1. InAl2B3N6 (Cm), neutral N vacancy (site 1 of 6), 36-atom cell: LDA (remark: doubtful: the moment doesn't fit the electron count, so bands are partly filled on this k-mesh) M$_{tot}$ per cell 0.630 Bohr magnetons, highest spin moment of any atom 0.187 Bohr magnetons
2. tetragonal MgMnCr$_{4}$Se$_{8}$ (magnesium manganese chromium selenide) (I$\bar{4}$m2), point defect Co$_\text{Cr}$, 1 out of 8: r2SCAN+rVV10 M$_{tot}$ per cell 33 Bohr magnetons, highest spin moment of any atom 4.338 Bohr magnetons
3. triclinic Fe$_{3}$Al$_{2}$Si$_{3}$ (iron aluminum silicide) (P$\bar{1}$), point defect Te$_\text{Al}$ (13-fold site), 1 out of 8: r2SCAN (remark: doubtful) M$_{tot}$ per cell 3 Bohr magnetons, highest spin moment of any atom 0.975 Bohr magnetons
4. rhombohedral Nb$_{3}$WMo$_{2}$Co$_{7}$ intermetallic (R3m), point defect Ag$_\text{Mo}$ (8-fold site), 1 out of 8: r2SCAN (remark: doubtful) M$_{tot}$ per cell 39.17 Bohr magnetons
5. NaCaClBr2 (Cmcm), Se substituting for Br, 1 in 12: r2SCAN M$_{tot}$ per cell 1 Bohr magnetons, highest spin moment of any atom 0.691 Bohr magnetons
6. monoclinic Cd$_{4}$Zn$_{2}$Se$_{5}$Te (Cm), neutral point defect V$_\text{Zn}$ (next to 2 Se and 2 Te), 36-atom supercell: r2SCAN (remark: doubtful: the moment doesn't fit the electron count, so bands are partly filled on this k-mesh) M$_{tot}$ per cell 0.888 Bohr magnetons, highest spin moment of any atom 0.155 Bohr magnetons
7. trigonal ordered MoSe$_{1.5}$Te$_{0.5}$ (P3m1), point defect Fe$_\text{Mo}$ (next to 3 Se and 3 Te), 1 out of 8: rev-vdW-DF2 M$_{tot}$ per cell 2.001 Bohr magnetons, highest spin moment of any atom 1.829 Bohr magnetons
8. wolframite-type GaTaO4 (P2/c), Hg substituting for Ga, 1 in 4: AK13 M$_{tot}$ per cell 1 Bohr magnetons, highest spin moment of any atom 0.198 Bohr magnetons